Calculated properties

With r2SCAN, we obtain for trigonal InAl2As2Bi (P3m1) (in the unit cell of InAl2As2Sb) an average nearest-neighbor distance of 2.541 Å and a ⟨d⟩ from the Bi site to its 4 NNs of 2.745 Å.
Calculations on trigonal niobium molybdenum nitride (NbMoN2) (P-3m1) (in the unit cell of WMoN2) with PBEsol yield an average nearest-neighbor distance of 2.158 Å and a ⟨d⟩ from the Nb site to its 6 NNs of 2.188 Å.
Calculations on tetragonal mercury bromide (HgBr) (I4/mmm) (in the unit cell of HgI) with r2SCAN+D3(BJ) yield an average nearest-neighbor distance of 2.582 Å and a Br-site bond distance averaged over the first neighbor shell of 2.582 Å.
With PBEsol, we obtain for KO3Br (R3m) (+1.5% shear strain between [0001] and [11-20]) an average nearest-neighbor distance of 1.914 Å, a min. K–1NN distance of 2.837 Å and a longest K–X distance (X = first-shell neighbor) of 3.055 Å.
With PBEsol, we obtain for orthorhombic PbGeSSe (Pmn21) (shear strain of +1.5% between the [001] and [100] directions) an average nearest-neighbor distance of 2.680 Å, a min. Pb–1NN distance of 2.826 Å and a longest Pb–X distance (X = first-shell neighbor) of 3.150 Å.
With PBEsol, we obtain for Cr3Hf2ZrN6 (Amm2) (+3% shear strain between [010] and [100]) an average nearest-neighbor distance of 2.080 Å, a min. Cr–1NN distance of 1.972 Å and a longest Cr–X distance (X = first-shell neighbor) of 2.221 Å.
Calculations on cubic ordered Ba0.5Sr0.5HfO3 (Fm-3m) with r2SCAN (remark: doubtful: the cell's symmetry or starting geometry may have kept it from a lower structure) yield an average nearest-neighbor distance of 2.246 Å, a unit-cell parameter a of 8.297 Å and a ⟨d⟩ from the Sr site to its 4 NNs of 2.933 Å.
With PBE, we obtain for trigonal Mg2Zn4SSe5 (P3m1) ((0001)-plane biaxial strain: +1.6%, cell clamped out of plane) an average nearest-neighbor distance of 2.497 Å, a min. Mg–1NN distance of 2.564 Å and a longest Mg–X distance (X = first-shell neighbor) of 2.622 Å.